Simulation summary

HfZr2TiO8 [C222] by LDA (remark: doubtful) -> harmonic average of the effective mass of holes over crystal directions 2.647 mₑ
rutile GeO2, at 4.5 GPa by mBJ -> harmonic average of the effective mass of holes over crystal directions 1.624 mₑ
orthorhombic SnCdLi2S4 [Pmn2_1], +3.6% equibiaxial strain in (001) by LDA -> harmonic average of the effective mass of holes over crystal directions 0.540 mₑ
ZrSi2O6 [C222], +4.5% shear strain between [001] and [100] by PBE (remark: doubtful) -> harmonic average of the effective mass of holes over crystal directions 3.402 mₑ